Computed values

HSE06 run on Rb2HfCl4Br2 in I4/mmm finished: heat of formation = -2.0 eV atom⁻¹